Simulation summary

We ran r²SCAN + SOC + Boltzmann transport with a constant mean free path on Ti2Sn3 (Cmce) (relaxed using the r2SCAN functional, a the shortest axis and b the longest) (remark: not checked against measurements) and found that its three-axis-averaged transverse orbital Δρ/ρ(0) at Bℓ = 100 T nm (ℓ the mean free path) is 3.1 %, its three-axis-averaged transverse orbital Δρ/ρ(0) at Bℓ = 1000 T nm (ℓ the mean free path) is 82 %, its longitudinal orbital magnetoresistance Δρ/ρ at Bℓ = 100 T nm, averaged over three axes is 1.6 % and its longitudinal orbital magnetoresistance Δρ/ρ at Bℓ = 1000 T nm, averaged over three axes is 29 %. We ran HSE06 + Boltzmann transport with a constant mean free path on cuprostibite (Cu2Sb) (r2SCAN-relaxed structure) (remark: not checked against measurements) and found that its three-axis-averaged transverse orbital Δρ/ρ(0) at Bℓ = 100 T nm (ℓ the mean free path) is 1.1 %, its three-axis-averaged transverse orbital Δρ/ρ(0) at Bℓ = 1000 T nm (ℓ the mean free path) is 32 %, its longitudinal orbital magnetoresistance Δρ/ρ at Bℓ = 100 T nm, averaged over three axes is 0.45 % and its longitudinal orbital magnetoresistance Δρ/ρ at Bℓ = 1000 T nm, averaged over three axes is 13 %. We ran r²SCAN + SOC + Boltzmann transport with a constant mean free path on In2Bi (P63/mmc) (r2SCAN-relaxed structure) (remark: not checked against measurements; without dispersion, so weakly bound layers or chains may lie too far apart) and found that its three-axis-averaged transverse orbital Δρ/ρ(0) at Bℓ = 100 T nm (ℓ the mean free path) is 3.9 %, its three-axis-averaged transverse orbital Δρ/ρ(0) at Bℓ = 1000 T nm (ℓ the mean free path) is 79 %, its longitudinal orbital magnetoresistance Δρ/ρ at Bℓ = 100 T nm, averaged over three axes is 1.2 % and its longitudinal orbital magnetoresistance Δρ/ρ at Bℓ = 1000 T nm, averaged over three axes is 19 %. When Zr2Zn (I4/mmm) (r2SCAN-relaxed structure) is calculated with r²SCAN + SOC + Boltzmann transport with a constant mean free path (remark: not checked against measurements; the lattice has imaginary phonons at 295 K in one or more functionals), the three-axis-averaged transverse orbital Δρ/ρ(0) at Bℓ = 100 T nm (ℓ the mean free path) is 0.87 %, the three-axis-averaged transverse orbital Δρ/ρ(0) at Bℓ = 1000 T nm (ℓ the mean free path) is 38 %, the longitudinal orbital magnetoresistance Δρ/ρ at Bℓ = 100 T nm, averaged over three axes is 0.38 % and the longitudinal orbital magnetoresistance Δρ/ρ at Bℓ = 1000 T nm, averaged over three axes is 17 %.